- hydroxylated α-cristobalite SiO2(101) (single silanols, 4.9 OH/nm²), Hf atom (in C3H10HfNO2; bonded to 2 O and N, and to 2 O of the surface) of the adsorbed product of the step O-Hf(NEtMe)2(OH)* + H2O → O-Hf(NEtMe)(OH)2* + HNEtMe (earlier: Hf(NEtMe)4 binds at O-H and loses NEtMe as HNEtMe, then H2O replaces the grafted group's NEtMe with OH, releasing HNEtMe), 0.61 nm⁻² coverage: PBEsol ΔSCF on r2SCAN+rVV10 geometries (remark: not checked against measurements; the product may have lower forms; less sure for a transition metal in a compound) ΔE_B(Hf 4f7/2) relative to Hf with 4 N nearest neighbors in gas-phase Hf(NEtMe)4 1.98 eV
- short-circuited metal-insulator-metal stack (metal: Ni(111), insulator: wurtzite AlN(0001)), 8 cation layers thick, fcc Ni strained to match the film, abrupt interfaces, single domain: RPBE on r2SCAN+rVV10 geometries (remark: the same calculation in HSE06 missed its lab check) electron Schottky barrier height with polarization pointing away from the interface 2.50 eV, φ_Bn at the interface where P points from the film into the electrode 2.75 eV, hole barrier Φ_h at the interface with negative bound polarization charge 1.84 eV, hole barrier Φ_h at the interface with positive bound polarization charge 1.60 eV
- the reaction MoBr2* + H* → MoBr* + HBr* on Si-terminated tetragonal MoSi2(112): harmonic transition-state theory on optB88-vdW//rev-vdW-DF2 (remark: the same calculation in rev-vdW-DF2 missed its lab check on barriers) common logarithm of the rate constant of the forward reaction in s⁻¹ per site, at 200 °C and unit coverages -6.5, common logarithm of the rate constant of the forward reaction in s⁻¹ per site, at 300 °C and unit coverages -3.1, common logarithm of the rate constant of the forward reaction in s⁻¹ per site, at 400 °C and unit coverages -0.6, lg(k_rev/s⁻¹) at 300 °C, site-normalised, unit coverages 10.8
- wurtzite GaN (P63mc), As on N's site: HSE maximum stable charge state, q_max 1 e, lowest stable defect charge state 0.00 e
- amorphous InGaZnO4 of low density (4.75 g/cm³), Ga atom (bonded to 4 O at 1.81 to 1.90 Å), defect-free, quenched sample 5: LAK on r2SCAN geometries (remark: such values missed their lab check; a learned potential made the glass) C_Q(⁷¹Ga) 18.7 MHz
- K4P3 (Cmcm), structure optimized with r2SCAN, axes chosen so that c > b > a: r2SCAN + Boltzmann transport with a constant relaxation time (remark: this method missed its lab check on Hall coefficients for a constant mean free path; without dispersion, so weakly bound layers or chains may lie too far apart; a component's sign depends on the scattering that is assumed; so anisotropic that a polycrystal's value can lie far from the mean; numerically unsure, as it hardly conducts in one direction) weak-field ordinary Hall coefficient at 295 K with the magnetic field along the a axis 108 ×10⁻¹⁰ m³/C, ordinary R_H at 295 K (H ∥ b, low-field limit, negative if electron-like) -23.9 ×10⁻¹⁰ m³/C, 295 K low-field ordinary Hall coefficient (B along c, electrons negative, holes positive) 5.16 ×10⁻¹⁰ m³/C, orientationally averaged weak-field ordinary Hall coefficient at 295 K 29.8 ×10⁻¹⁰ m³/C
- β-ZrF4(100) + 1 ZrF4 unit, reaction Zr(NH3)* + 4 F* → ZrF4(NH3)(g) at the added Zr atom (originally bonded to 6 F), 1.54 nm² slab cell: ωB97M-V//r2SCAN+rVV10 (remark: not checked against measurements) E_des of the etch product 2.56 eV
- ring-C6 adsorbed on Si-terminated CoSi2(111), ring-C6: a ring of bare carbon atoms: rev-vdW-DF2 Bader net charge Q_ads -2.64 e, work function change upon adsorption at one adsorbate per 1.12 nm² 0.06 eV, highest unscaled harmonic adsorbate frequency ω_max 1291 1/cm
- hydroxylated monoclinic HfO2(-111), with 2.3 terminal OH and 2.3 bridging OH per nm², C atom (bonded to 2 O and C) of intact adsorbed EtCOOH, coverage 0.76 per nm²: r2SCAN on r2SCAN+rVV10 geometries (remark: at best metastable, as a reacted form is lower) Bader charge on C in the ground state 1.62 e
- corundum (alumina), Cu at the Al position, charge state -2, off-center Cu, free-carrier scattering neglected, defect concentration 1×10²⁰ cm⁻³, directionally averaged: HSE06 (partly with r2SCAN force constants) + T-matrix and Boltzmann transport (remark: the same calculation in r2SCAN missed its lab check on dopants that give free carriers; the defect's scattering is probably a little low; may not be converged in the phonon mesh) suppression of the phonon thermal conductivity at 300 K 27 %, thermal resistivity increment ΔW (300 K) 9.9 m K/kW
- vitreous ZrSiO4, reaction Si-O + H2O → Si-OH + H-O of one molecule with one Si-O bond, local environment of one typical 1.67 Å bond: 4 O around the attacked Si, 1 Si and 2 Zr around the leaving O, whose remaining bonds make 126° and 129° with that bond: rev-vdW-DF2 on r2SCAN+rVV10 geometries (remark: barely checked against measurements; a learned potential made the glass; other bonds change too; probably about 0.2 eV too low, to judge by coupled cluster on molecules; the search is unsure in glasses with a metal; includes the molecule's move from another atom, where it may react more easily; the attacked bond doesn't fully break) reaction barrier measured from the molecule's most stable state beside the bond 2.10 eV
- CuHfSiAs (P4/nmm), DFT-r2SCAN optimised crystal structure: r2SCAN + spin-orbit coupling average Fermi velocity 7.36 ×10⁵ m/s